- Sc3InS in Pnma: r2SCAN meta-GGA net moment 0.00 μB/atom
- Co1 Cs1 Li1 Se2 in I-4m2, No. 119: r2SCAN+rVV10 net moment 0.00 μB/atom
- Li3 O4 Ru1 in P2/c, No. 13: r2SCAN meta-GGA net moment 0.00 μB/atom
- Ce2H4S in R-3m: r2SCAN meta-GGA net moment 0.29 μB/atom
- Fe1 Ga6 Y2 in Fm-3m, No. 225: r2SCAN meta-GGA net moment 0.25 μB/atom
- Fe2 Pd8 Pt1 in Immm, No. 71: r2SCAN meta-GGA net moment 0.87 μB/atom
- NiPd4CuGa2 in P4/mmm: r2SCAN meta-GGA net moment 0.00 μB/atom
- Br2 O1 Sc2 in C2/m, No. 12: r2SCAN+rVV10 net moment 0.00 μB/atom
- Al1 Cu2 Mg1 Se4 in I-42m, No. 121: r2SCAN meta-GGA net moment 0.07 μB/atom
- Pd1 Rh1 Sb1 Sn1 Sr1 in P4/nmm, No. 129: r2SCAN meta-GGA net moment 0.00 μB/atom
- Ac2 Cd1 K3 O6 in C2/m, No. 12: r2SCAN meta-GGA net moment 0.08 μB/atom
- Co3 Mg1 Na2 O8 in C2/m, No. 12: r2SCAN+U net moment 0.07 μB/atom
- Cl6 Na1 Nb1 Rb1 in P-31c, No. 163: r2SCAN+rVV10 net moment 0.11 μB/atom
- Br4 I2 Mo1 Rb2 in C2/m, No. 12: r2SCAN+U+rVV10 net moment 0.00 μB/atom
- CrV2Te2Se4 in Pc: r2SCAN+rVV10 net moment 0.00 μB/atom
- C1 Mn1 N2 in R-3m, No. 166: r2SCAN meta-GGA net moment 0.00 μB/atom
- C8H20Cl2CoN4O4 in P-1, No. 2: r2SCAN+rVV10 net moment 0.08 μB/atom
- Ag1 Cs2 F6 Hg1 in I4/mmm, No. 139: r2SCAN meta-GGA net moment 0.00 μB/atom
- Co2 Cu1 Sc2 Zn5 in P4/mbm, No. 127: r2SCAN meta-GGA net moment 0.00 μB/atom
- MgCo3B2 in P6422: r2SCAN meta-GGA net moment 0.00 μB/atom
- O12 P3 Ti2 Zn1 in R-3c, No. 167: r2SCAN+U net moment 0.06 μB/atom
- MgMn2V4O12 in C2: r2SCAN+U net moment 0.00 μB/atom
- Cu1 Ga2 Pd1 Ti2 in P-6m2, No. 187: r2SCAN meta-GGA net moment 0.29 μB/atom
- Cu1 K1 Na1 O7 P2 in P21/c, No. 14: r2SCAN meta-GGA net moment 0.00 μB/atom